DFT results

crystal, space group, system, measured, functional, remark, EA [eV]
ordered AlSe0.5S0.5, R3m, "nanosheet, 3 layers", -, MS2, -, 4.09
phenacite-type Ge3N4, -, "(0001) facet, 6.2 Å film", -, PW91, -, 4.96
ordered Sc0.6In0.4N, Immm, "(010) facet, 9.1 Å film", -, PBE, -, 2.66
2H-Si0.5Ge0.5, -, "(10-10) facet, 6.8 Å film, hydrogen-capped", -, SCAN, -, 3.47
Sn3TiS7Se, -, "neutral tin vacancy defect (Vac_Sn) (next to 5 S and 1 Se) in a sheet, 36-atom cell", -, revPBE, doubtful, 5.40
wurtzite AlN, P63mc, "(10-10) surface, 5.4 Å film", AlN (P63mc): electron affinity = 1.9 eV, PBEsol, -, 3.19
LiOH, -, "neutral lithium vacancy defect (Vac_Li) in a sheet, 24-atom cell", -, HSE06@PBE, -, 4.46
BiSbSe3, R3m, "nanosheet, 2 layers", -, HSE06, doubtful, 5.02